Formula & Symmetry & System & Method & Remark & Result \\
\hline
CsAlBiH & P3m1 & - & PBEsol & - & elastic constant C13 12.00 GPa; elastic constant C33 29.41 GPa; elastic constant C44 13.96 GPa; Poisson's ratio (Hill average) 0.250; longitudinal speed of sound in a polycrystal 2.877 km/s; transverse speed of sound in a polycrystal 1.661 km/s \\
La4Ru4Si3Ge & I4mm & at 1.5 GPa & HSE06 & without LO-TO splitting & highest zone-center phonon frequency 364 cm⁻¹ \\
hexagonal Au$_2$InGaO$_4$ & P-6m2 & - & r2SCAN & - & volume 13.3 Å³ per atom \\
orthorhombic ScSbO$_4$ & Cmmm & under uniaxial strain of +1.6% in the [010] direction, other dimensions fixed & SCAN & - & calculated band gap 2.16 eV \\
tetragonal Hf$_3$Te$_2$ & I4/mmm & - & rev-vdW-DF2 & without LO-TO splitting & highest zone-center phonon frequency 160 cm⁻¹ \\
trigonal HfZrPtSe$_6$ & P3m1 & ε$_{biax}$ = -1% in the (0001) plane & LDA & - & density of states within about 0.2 eV of the Fermi level 0.168 states/eV per atom; energy relative to the unstrained cell 2.318 meV/atom; mean in-plane stress, positive in tension -1.618 GPa \\
NaRhS2 & R-3m & - & PET-OMat-S (machine-learned potential) & - & formation energy -0.56 eV per atom \\
monoclinic CdCN$_2$ & P2$_1$/c & same cell size and shape as HgCN$_2$ & HSE06 & - & calculated band gap 2.92 eV \\
rhombohedral Mg$_6$CdO$_7$ & R-3m & same cell size and shape as Mg$_6$ZnO$_7$ & HSE06 & - & calculated smallest direct gap 4.444 eV \\
tetragonal CaRhSn$_3$ & I4mm & - & HSE06 & - & density of states within about 0.2 eV of the Fermi level 0.306 states/eV per atom \\
orthorhombic Au$_4$Al & Cmmm & - & HSE06 & - & formation energy -0.18 eV per atom \\
hexagonal Al$_3$PAs$_2$ & P6$_3$mc & uniaxial [1-100] strain of -2% & HSE06 & - & calculated smallest direct gap 2.660 eV \\
hexagonal CaHgO$_2$ & P6$_3$/mmc & - & HSE06 & - & calculated band gap 3.72 eV \\
tetragonal PtRhAl$_2$ & I-4m2 & - & MS-PBEl & - & density of states within about 0.2 eV of the Fermi level 0.418 states/eV per atom; mean Fermi velocity 5.644 10⁵ m/s \\
monoclinic RbBe$_2$F$_5$ & C2 & - & PBEsol0 & - & calculated band gap 10.29 eV \\
orthorhombic Tl$_3$ClBr$_2$ & Immm & - & LDA & - & calculated band gap 1.49 eV \\